Simulation summary

ordered Cd0.25Hg0.25Zn0.5S (space group R3m, no. 160)
functional: Stillinger-Weber (force field)
remark: without LO-TO splitting
highest-frequency Γ mode without LO–TO splitting: 451 cm^-1